{"formula": "TlAu3Se2", "sg": "P-3m1", "xc": "r2SCAN", "optical dielectric constant": 10.94}